Simulation summary

| Compound | Space group | System | Theory | Remark | ⁶⁹Ga isotropic hyperfine coupling [MHz] | Axial hyperfine coupling constant b of ⁶⁹Ga (with A∥ = a + 2b) [MHz] |
|---|---|---|---|---|---|---|
| GaP (gallium monophosphide) | - | vacancy-hydrogen pair (V_P–Hᵢ), charge -1, spin 1/2, about Cs symmetry, nucleus: Ga with 4 P at 2.36 to 2.37 Å, 3.96 Å from the atom with the most spin, mean of 2 alike | DD-PBE0 on HSE06 geometries | the isotropic part lacks core polarization | 102 | 4.85 |
| wurtzite GaN | P63mc | Fe on Ga's site next to O on N's site, charge +1, spin 5/2, about Cs symmetry, nucleus: Ga with 4 N at 1.94 to 1.96 Å, 3.17 Å from the atom with the most spin, mean of 2 alike | DD-PBE0 on HSE06 geometries | the isotropic part lacks core polarization | 5.71 | 1.12 |
| monoclinic gallium sesquioxide | - | sulfur-zinc pair (S_O–Zn_Ga), charge 0, spin 1/2, on the Ga site with 4 O at a mean 1.84 Å and the O site with 3 Ga at a mean 1.91 Å, about Cs symmetry, nucleus: Ga with 4 O at 1.83 to 1.88 Å, 3.21 Å from the atom with the most spin, mean of 2 alike | HSE06 | this charge is never the stable one; the isotropic part lacks core polarization | -13.2 | 0.32 |
| zinc-blende GaAs | F-43m | Ga on As's site next to a vacancy of As, charge 0, spin 1/2, about C1 symmetry, nucleus: Ga with 3 As at 2.47 to 2.50 Å and 1 Ga at 2.58 Å, 2.58 Å from the atom with the most spin | r2SCAN on HSE06 geometries | the isotropic part lacks core polarization; in a test radical the isotropic part was over 25% off the all-electron value | 445 | 33.6 |
| diamond cubic Si | Fd-3m | Ga on Si's site next to Te on Si's site, charge 0, spin 1/2, about C3v symmetry, nucleus: Ga with 3 Si at 2.37 Å and 1 Te at 2.72 Å, part of the defect, 4.32 Å from the atom with the most spin | DD-PBE0 on HSE06 geometries | the cell is far too small for this state; sensitive to the k-mesh; the isotropic part lacks core polarization | 17.3 | 3.62 |